Simulation summary

We ran r²SCAN on SrRhZn11 [C2/m, monoclinic] and found that its CIE L* is 84, its CIELAB a* (+ red, − green) is 1, its b* (CIELAB color) is 1 and its metric chroma C*_ab is 2.
When YbSn [P4/mmm, tetragonal] is calculated with r²SCAN, the bulk modulus K is 51 GPa.